Calculated properties

| crystal | symmetry | case | method | result |
|---|---|---|---|---|
| Co4MnTi | #216 | +3% biaxial strain parallel to (001), zero out-of-plane strain | AM05 | average DOS within approximately ±0.2 eV of the Fermi level 1.176 states/eV per atom; spin polarisation near the Fermi level -52.77 %; maximum site-projected spin moment 3.315 μ_B |
| Al2CuNi3 | #156 | +1.2% (11-20) biaxial strain | r2SCAN meta-GGA | atomic volume 12.0 A^3/atom |
| Co2Fe8Mn | #12 | - | DFT (PBEsol) | atomic volume 10.9 A^3/atom |
| Hf2MoS8Ta | #156 | - | DFT-LDA | average DOS within approximately ±0.4 eV of the Fermi level 0.329 states/eV per atom |